compound, space group, theory, remark, result
tetragonal Fe1 Ge2 Ni1 Sc1, No. 119, DFT-r2SCAN, -, principal EFG component V_zz at the Sc site -0.58 ×10²¹ V/m²; scandium electric field gradient (EFG) asymmetry parameter 0.31; absolute value of the nuclear quadrupole coupling constant of scandium 3.08 MHz; highest-frequency Sc NQR line 0.653 MHz; principal EFG component V_zz at the Fe site -2.94 ×10²¹ V/m²; iron electric field gradient (EFG) asymmetry parameter 0.19
orthorhombic Cd2 Cu1 F8 Na1, No. 65, DFT-r2SCAN, -, formation energy per atom -2.29 eV atom⁻¹
tetragonal In5 Ni1 Sc1, No. 123, DFT-r2SCAN, -, optical absorption per unit volume of a small spherical particle in water between 400 and 700 nm 11 μm²/μm³; optical absorption per unit volume of a small spherical particle in water between 700 and 1350 nm 4.3 μm²/μm³
orthorhombic C1 Lu2 O5, No. 42, DFT-r2SCAN, -, formation energy per atom -2.97 eV atom⁻¹
monoclinic S2 Se3 Sr6 Te1, No. 12, r²SCAN+rVV10, -, E_hull 30 meV/atom; E_coh per atom 4.70 eV atom⁻¹; density 4.34 g/cm3; ΔE_f with SOC -2.332 eV atom⁻¹
rhombohedral Ca2 Cd1 Np1 O6, No. 146, DFT-r2SCAN, -, V/N 14.2 Å^3/atom
trigonal Ag2 Mg3 Pd1, No. 164, DFT-r2SCAN, "metallic, and in good metals electrons carry most of the heat", B/G 2.48; longitudinal sound velocity 4.41 km/s; S-wave velocity V_S 2.26 km/s; average speed of sound 2.53 km/s; Debye temperature 291 K; theoretical minimum κ_L 0.74 W/m-K
orthorhombic C6 F1 N2 O1 S4, No. 36, r²SCAN+rVV10, elastically unstable, density 2.28 g/cm3
rhombohedral Ce3 Na4 Np1 S8, No. 166, DFT-r2SCAN, -, splitting between the top valence band and the next same-spin band 0.00 eV; magnitude of the VBM offset between spin channels 2.15 eV
tetragonal As2 Co1 La1 Ni1, No. 129, DFT-r2SCAN, -, B_0 130 GPa
orthorhombic Hf2 Pd5 Pt1, No. 55, DFT-r2SCAN, -, nearest-neighbour bond length d(Hf–Pt) 2.80 angstrom; minimum Pd–Pd interatomic distance 2.81 angstrom
W5O11(PO4)2, P21, r²SCAN+U, -, net spin moment 0.01 μ_B/atom
orthorhombic Fe1 Ti3, No. 63, DFT-r2SCAN, -, V/N 15.6 Å^3/atom
Pd3Ag, Cmmm, DFT-r2SCAN, -, single-crystal elastic constant C44 70.8 GPa; single-crystal elastic constant C55 27.2 GPa; single-crystal elastic constant C66 69.9 GPa
cubic Na3SbSe4, -, DFT-HSE06, -, theoretical minimum direct band gap 1.93 eV; theoretical band-gap energy (incl. SOC) 1.87 eV; theoretical lowest direct energy gap with spin–orbit effects 1.87 eV
trigonal Br6 Cs1 Na1 W1, No. 163, r²SCAN+U+rVV10, -, tungsten site moment 1.41 Bohr magnetons
tetragonal Fe1 Pd6 Sc1, No. 123, DFT-r2SCAN, -, scandium site moment -0.05 Bohr magnetons; iron site moment 3.59 Bohr magnetons
Ga3Sn, I4/mmm, DFT-r2SCAN, -, formation energy per atom 0.20 eV atom⁻¹
MnSn3(PO4)4, Pm, DFT-HSE06, -, theoretical minimum direct band gap 2.17 eV; theoretical band-gap energy (incl. SOC) 2.16 eV
monoclinic Au2 Sc1 Zn2, No. 11, DFT-r2SCAN, -, formation energy per atom -0.50 eV atom⁻¹
hexagonal As3 Cd5 Cl1 O12, No. 176, DFT-r2SCAN, -, Cd 4d orbital occupancy per atom 9.9; occupied Cd 4d band centre relative to the VBM -6.52 eV; As 4s orbital occupancy per atom 0.5; occupied As 4s band centre relative to the VBM -8.78 eV; As 4p orbital occupancy per atom 1.2; occupied As 4p band centre relative to the VBM -4.88 eV
orthorhombic H5 Rb1 Si1, No. 46, DFT-r2SCAN, -, formation energy per atom -0.13 eV atom⁻¹
Co4AuGa5, P4/mmm, DFT-r2SCAN, -, net spin moment 0.00 μ_B/atom
rhombohedral Mg1 Mo1 O12 P3 Ti1, No. 161, r²SCAN+U, -, Ti 3d orbital occupancy per atom 1.9; occupied Ti 3d band centre relative to the VBM -5.74 eV; Mo 4d orbital occupancy per atom 4.0; occupied Mo 4d band centre relative to the VBM -2.97 eV; P 3p orbital occupancy per atom 1.0; occupied P 3p band centre relative to the VBM -7.12 eV